Simulation summary

At the HSE06-D3//r2SCAN+rVV10 level, N2 adsorbed on α-cristobalite SiO2(101) with a mixed termination of 2.4 trimethylsiloxy and 2.4 OH nm⁻² (associative (non-dissociative) adsorption at 0.61 nm⁻²) (remark: not checked against measurements; one of several forms of this termination) shows an electronic adsorption energy ΔE_ads, exothermic negative of -0.21 eV.